DFT results

wet-etch step in which HF in water breaks the In-O bond of the In2O3 cluster model In(OH)F(H2O)-OIn(OH)2(H2O), 3 additional explicit water molecules, 1 M etchant, pathway in which the metal first binds the incoming group / ωB97M-V/C-PCM//B3LYP-D4 (remark: this method missed its lab check; the change with temperature is unreliable; the metal has fewer neighbors than in many solids, so may react far more easily than its film; the metal may hold too few waters; ωB97M-V's barriers on metals are below measured ones; forms with a further bridge, which can be much lower, were left out) / log10 of the per-bond transition state theory rate in s⁻¹ at 80 °C in 1 M etchant 5.2
wet-etch step in which HF in water breaks the In-N bond of the InN cluster model In(OH)2(H2O)-NHIn(OH)2(H2O), 3 additional explicit water molecules, 1 M etchant, pathway in which the metal first binds the incoming group / ωB97M-V/C-PCM//B3LYP-D4 (remark: this method missed its lab check; the change with temperature is unreliable; the metal has fewer neighbors than in many solids, so may react far more easily than its film; the metal may hold too few waters; ωB97M-V's barriers on metals are below measured ones; forms with a further bridge, which can be much lower, were left out) / log10 of the per-bond transition state theory rate in s⁻¹ at 80 °C in 1 M etchant 0.4
the aqueous oxidation of the Si-H bond of SiHF2-H by H2O2, 3 further explicit waters, etchant at 1 mol/L, multistep oxidation / LC-ωPBE-D3(BJ)/SMD//B3LYP-D4 (remark: this method missed its lab check; the change with temperature is unreliable) / log10 of the per-bond transition state theory rate in s⁻¹ at 80 °C in 1 M etchant -3.2
Si–N bond cleavage by HF together with H3O⁺ in the silicon nitride cluster model SiF3-N(SiH3)2 in aqueous solution, explicit solvation by 3 extra waters, 1 molar etchant in preassociated form, associative channel / ωB97M-V/C-PCM//B3LYP-D4 (remark: this method missed its lab check; the change with temperature is unreliable; ωB97M-V's Si-N barriers are far below those from measured etch rates) / log₁₀(k_TST/s⁻¹) per bond (80 °C, [preassociated etchant] = 1 M) 1.9
aqueous cleavage of the Si-O bond of Si(OH)2-O in the ring Si(OH)2O(Si(OH)2O)2 (a cluster model of strained SiO2) by water (helped by H3PO4), explicit solvation by 3 further H2O, 1 mol dm⁻³ etchant, by an associative mechanism / r2SCAN-D4/SMD//B3LYP-D4 (remark: this method missed its lab check; the change with temperature is unreliable) / log10 of the per-bond transition state theory rate in s⁻¹ at 80 °C in 1 M etchant 2.6 / log10 of the per-bond transition state theory rate in s⁻¹ at 160 °C in 1 M etchant 2.0
Cl⁻-mediated splitting of TaO(OH)2-OTaO(OH)2 (Ta2O5 model cluster) at its Ta–O bond under aqueous conditions, 3 additional explicit water molecules, 1 M etchant, pathway in which the metal first binds the incoming group / LC-ωPBE-D3(BJ)/SMD//B3LYP-D4 (remark: this method missed its lab check; the change with temperature is unreliable; the metal has fewer neighbors than in many solids, so may react far more easily than its film; the metal may hold too few waters; ωB97M-V's barriers on metals are below measured ones; forms with a further bridge, which can be much lower, were left out) / log10 of the per-bond transition state theory rate in s⁻¹ at 80 °C in 1 M etchant 3.3
HF attack on SiH3–NHSiH3 (molecular model of hydrogen-rich SiN_x or polysilazane) in water with cleavage of the Si–N bond, explicit solvation by 3 further H2O, 1 mol dm⁻³ etchant, by an associative mechanism / r2SCAN-D4/SMD//B3LYP-D4 (remark: this method missed its lab check; the change with temperature is unreliable; ωB97M-V's Si-N barriers are far below those from measured etch rates) / log10 of the per-bond transition state theory rate in s⁻¹ at 80 °C in 1 M etchant 3.1
Ge–Si bond oxidation by peracetic acid in water (GeH2(OH)–SiH3 cluster model of SiGe), 1 M etchant, +3 explicit H2O, multi-step oxidation / PBE0-D3(BJ)/SMD//B3LYP-D4 (remark: this method missed its lab check; the change with temperature is unreliable; ωB97M-V's barriers for Ge and SiGe are far above those from measured etch rates) / log10 of the per-bond transition state theory rate in s⁻¹ at 80 °C in 1 M etchant 0.4
splitting of Ge(OH)3-Cl at the Ge-Cl bond by F⁻ under aqueous conditions, explicit solvation by 3 further H2O, 1 mol dm⁻³ etchant, by an associative mechanism / ωB97M-V/C-PCM//B3LYP-D4 (remark: this method missed its lab check; the change with temperature is unreliable) / log10 of the per-bond transition state theory rate in s⁻¹ at 80 °C in 1 M etchant 10.0
wet-etch step in which HF in water breaks the Si-N bond of the SiCN cluster model Si(NH2)3-NHCH3, explicit solvation by 3 further H2O, 1 mol dm⁻³ etchant, by an associative mechanism / r2SCAN-D4/SMD//B3LYP-D4 (remark: this method missed its lab check; the change with temperature is unreliable; ωB97M-V's Si-N barriers are far below those from measured etch rates) / log10 of the per-bond transition state theory rate in s⁻¹ at 80 °C in 1 M etchant 9.2
aqueous Ge(GeH3)2(OH)-H + OH⁻ reaction (Ge–H scission in a cluster model of Ge), explicit solvation by 3 further H2O, 1 mol dm⁻³ etchant, by an associative mechanism / r2SCAN-D4/SMD//B3LYP-D4 (remark: this method missed its lab check; the change with temperature is unreliable; rough, as its top isn't a saddle; ωB97M-V's barriers for Ge and SiGe are far above those from measured etch rates) / log10 of the per-bond transition state theory rate in s⁻¹ at 80 °C in 1 M etchant -2.6
aqueous cleavage of the Si-N bond of Si(NH2)3-NH2 (a cluster model of silicon nitride) by water (helped by NH4⁺), explicit solvation by 3 further H2O, 1 mol dm⁻³ etchant, by an associative mechanism / ωB97M-V/C-PCM//B3LYP-D4 (remark: this method missed its lab check; the change with temperature is unreliable; ωB97M-V's Si-N barriers are far below those from measured etch rates) / log10 of the per-bond transition state theory rate in s⁻¹ at 80 °C in 1 M etchant 3.8
aqueous-phase hydrolytic Si–Br bond scission facilitated by HF in the SiH(SiH3)2–Br cluster representing a halogen-etched Si surface, explicit solvation by 3 further H2O, 1 mol dm⁻³ etchant, by an associative mechanism / PBE0-D3(BJ)/SMD//B3LYP-D4 (remark: this method missed its lab check; the change with temperature is unreliable; rough, as its top isn't a saddle) / log10 of the per-bond transition state theory rate in s⁻¹ at 80 °C in 1 M etchant 6.3
aqueous GeH(SiH3)2-SiH3 + OH⁻ reaction (Ge–Si cleavage, SiGe cluster model), 3 additional explicit water molecules, 1 M etchant, direct pathway without adduct formation / LC-ωPBE-D3(BJ)/SMD//B3LYP-D4 (remark: this method missed its lab check; the change with temperature is unreliable; ωB97M-V's barriers for Ge and SiGe are far above those from measured etch rates) / log10 of the per-bond transition state theory rate in s⁻¹ at 80 °C in 1 M etchant -9.3
H3O⁺-assisted hydrolysis of MoO2(OH)–OMoO2OH (a cluster mimicking MoO3) at the Mo–O bond in water, hydrolysis in 1 M etchant with 3 extra explicit solvent waters / ωB97M-V/C-PCM//B3LYP-D4 (remark: this method missed its lab check; the change with temperature is unreliable; rough, as its top isn't a saddle; probably too high, as the hydronium must stay beside the bond; the metal has fewer neighbors than in many solids, so may react far more easily than its film; the metal may hold too few waters; ωB97M-V's barriers on metals are below measured ones; forms with a further bridge, which can be much lower, were left out) / log10 of the per-bond transition state theory rate in s⁻¹ at 80 °C in 1 M etchant 0.9 / log10 of the per-bond transition state theory rate in s⁻¹ at 160 °C in 1 M etchant 1.0
the aqueous cleavage of the Si-N bond of Si(CH2SiH3)(OH)2-NHSiH3 (a cluster model of SiCN) by acid hydrolysis with H3O⁺, 3 further explicit waters, etchant at 1 mol/L, associative path / ωB97M-V/C-PCM//B3LYP-D4 (remark: this method missed its lab check; the change with temperature is unreliable; ωB97M-V's Si-N barriers are far below those from measured etch rates) / log10 of the per-bond transition state theory rate in s⁻¹ at 80 °C in 1 M etchant 4.5 / log10 of the per-bond transition state theory rate in s⁻¹ at 160 °C in 1 M etchant 4.0
aqueous cleavage of the Si-O bond of Si(OH)2-O in the ring Si(OH)2O(Si(OH)2O)2 (a cluster model of strained SiO2) by HF, explicit solvation by 3 further H2O, 1 mol dm⁻³ etchant, by an associative mechanism / r2SCAN-D4/SMD//B3LYP-D4 (remark: this method missed its lab check; the change with temperature is unreliable) / log10 of the per-bond transition state theory rate in s⁻¹ at 80 °C in 1 M etchant 5.4
the aqueous oxidation of the Ge-Si bond of GeH(GeH3)(SiH3)-SiH3 (a cluster model of SiGe) by peracetic acid, 3 further explicit waters, etchant at 1 mol/L, one-step oxidation / r2SCAN-D4/SMD//B3LYP-D4 (remark: this method missed its lab check; the change with temperature is unreliable; ωB97M-V's barriers for Ge and SiGe are far above those from measured etch rates) / log10 of the per-bond transition state theory rate in s⁻¹ at 80 °C in 1 M etchant 0.9
the aqueous cleavage of the Si-O bond of Si(CH3)3-OSi(OH)3 (a cluster model of a silylated oxide or low-k film) by HF2⁻, 3 further explicit waters, etchant at 1 mol/L, associative path / DLPNO-CCSD(T)/CBS//B3LYP-D4 plus ωB97M-V/SMD solvation (remark: this method missed its lab check; the change with temperature is unreliable) / log10 of the per-bond transition state theory rate in s⁻¹ at 80 °C in 1 M etchant -2.6
wet-etch step in which HF in water breaks the Si-O bond of the SiO2 cluster model Si(OH)F2-OSi(OH)3, explicit solvation by 3 further H2O, 1 mol dm⁻³ etchant, by an associative mechanism / ωB97M-V/C-PCM//B3LYP-D4 (remark: this method missed its lab check; the change with temperature is unreliable) / log10 of the per-bond transition state theory rate in s⁻¹ at 80 °C in 1 M etchant 6.0
the aqueous cleavage of the In-N bond of [In(OH)3-NH2]⁻ (a cluster model of InN in an alkali) by HF with H3O⁺, 3 further explicit waters, etchant at 1 mol/L, its parts already together, a path on which the metal first binds the new group / LC-ωPBE-D3(BJ)/SMD//B3LYP-D4 (remark: this method missed its lab check; the change with temperature is unreliable; the metal has fewer neighbors than in many solids, so may react far more easily than its film; the metal may hold too few waters; ωB97M-V's barriers on metals are below measured ones) / log₁₀(k_TST/s⁻¹) per bond (80 °C, [preassociated etchant] = 1 M) 5.5
the aqueous oxidation of the Si-H bond of Si(OSiH3)3-H (a cluster model of silicon's native oxide) by H2O2 with NH3, 3 further explicit waters, etchant at 1 mol/L, its parts already together, multistep oxidation / r2SCAN-D4/SMD//B3LYP-D4 (remark: this method missed its lab check; the change with temperature is unreliable) / log₁₀(k_TST/s⁻¹) per bond (80 °C, [preassociated etchant] = 1 M) 2.3
splitting of Si(OH)3-OH at its Si-O bond by H2SO4 with water as the solvent, explicit solvation by 3 extra waters, 1 molar etchant in preassociated form, associative channel / PBE0-D3(BJ)/SMD//B3LYP-D4 (remark: this method missed its lab check; the change with temperature is unreliable) / log₁₀(k_TST/s⁻¹) per bond (80 °C, [preassociated etchant] = 1 M) 3.8 / log₁₀(k_TST/s⁻¹) per bond (160 °C, [preassociated etchant] = 1 M) 3.6
oxidation of the Ga–As bond in the GaAs cluster model Ga(OH)2(H2O)-AsH2 by H2O2 in aqueous solution, without extra explicit H₂O, c(etchant) = 1 mol/L, stepwise oxidation route / ωB97M-V/C-PCM//B3LYP-D4 (remark: this method missed its lab check; the change with temperature is unreliable; B3LYP-D4 and ωB97M-V disagree, so the saddle may be misplaced; probably too high, as this functional overestimates saddles with a long O-O bond; the metal has fewer neighbors than in many solids, so may react far more easily than its film; the metal may hold too few waters; ωB97M-V's barriers on metals are below measured ones) / log10 of the per-bond transition state theory rate in s⁻¹ at 80 °C in 1 M etchant -6.8
wet-etch step in which HCl in water breaks the Ge-O bond of the GeO2 cluster model Ge(OH)3-OGeH3, explicit solvation by 3 extra waters, 1 molar etchant in preassociated form, associative channel / PBE0-D3(BJ)/SMD//B3LYP-D4 (remark: this method missed its lab check; the change with temperature is unreliable) / log₁₀(k_TST/s⁻¹) per bond (80 °C, [preassociated etchant] = 1 M) 6.8
Si–C bond hydrolysis of the low-k SiCOH model cluster Si(OSiH3)2(OH)-CH3 in liquid water, 3 additional explicit water molecules, pure water, associative mechanism / LC-ωPBE-D3(BJ)/SMD//B3LYP-D4 (remark: this method missed its lab check; the change with temperature is unreliable) / log₁₀(k_TST/s⁻¹) per bond (pure H₂O, 80 °C) -19.2 / log₁₀(k_TST/s⁻¹) per bond (pure H₂O, 160 °C) -15.1
Si–C scission (cluster: Si(CH3)2(OH)-CH3, model for: low-k OSG, etchant: aq. OH⁻), 3 additional explicit water molecules, 1 M etchant, direct pathway without adduct formation / ωB97M-V/C-PCM//B3LYP-D4 (remark: this method missed its lab check; the change with temperature is unreliable; B3LYP-D4 and ωB97M-V disagree, so the saddle may be misplaced) / log10 of the per-bond transition state theory rate in s⁻¹ at 80 °C in 1 M etchant -10.3
the aqueous cleavage of the Si-O bond of Si(OSiH3)3-OH (a cluster model of SiO2) by two HF, 3 further explicit waters, etchant at 1 mol/L, its parts already together, associative path / PBE0-D3(BJ)/SMD//B3LYP-D4 (remark: this method missed its lab check; the change with temperature is unreliable) / log₁₀(k_TST/s⁻¹) per bond (80 °C, [preassociated etchant] = 1 M) 0.6
oxidation of the Si–Ge bond in SiGe (modeled by the cluster Si(GeH3)(OH)2-GeH3) by H2O2 combined with HCl in aqueous solution, +3 explicit H2O, [preassociated etchant] = 1 M, stepwise oxidation / r2SCAN-D4/SMD//B3LYP-D4 (remark: this method missed its lab check; the change with temperature is unreliable; ωB97M-V's barriers for Ge and SiGe are far above those from measured etch rates) / log₁₀(k_TST/s⁻¹) per bond (80 °C, [preassociated etchant] = 1 M) 3.7
aqueous oxidation of the Si-Si bond of SiF-Si under the dimer of a nine-atom cage cut from Si(100) and capped with H (a cluster model of silicon) by H2O2, 1 M etchant, +3 explicit H2O, multi-step oxidation / LC-ωPBE-D3(BJ)/SMD//B3LYP-D4 (remark: this method missed its lab check; the change with temperature is unreliable) / log10 of the per-bond transition state theory rate in s⁻¹ at 80 °C in 1 M etchant -4.1
Ge-H oxidation of Ge(OH)3-H by CH3COOOH(aq), 1 M etchant, +3 explicit H2O, multi-step oxidation / ωB97M-V/C-PCM//B3LYP-D4 (remark: this method missed its lab check; the change with temperature is unreliable; B3LYP-D4 and ωB97M-V disagree, so the saddle may be misplaced; probably too high, as this functional overestimates saddles with a long O-O bond; ωB97M-V's barriers for Ge and SiGe are far above those from measured etch rates) / log10 of the per-bond transition state theory rate in s⁻¹ at 80 °C in 1 M etchant -9.2
the aqueous cleavage of the Sn-O bond of Sn(OH)3-OSn(OH)2CH3 (a cluster model of a tin-oxo resist) by OH⁻, 3 further explicit waters, etchant at 1 mol/L, hydrolysis / ωB97M-V/C-PCM//B3LYP-D4 (remark: this method missed its lab check; the change with temperature is unreliable; the metal has fewer neighbors than in many solids, so may react far more easily than its film; the metal may hold too few waters; ωB97M-V's barriers on metals are below measured ones; forms with a further bridge, which can be much lower, were left out) / log10 of the per-bond transition state theory rate in s⁻¹ at 80 °C in 1 M etchant 8.9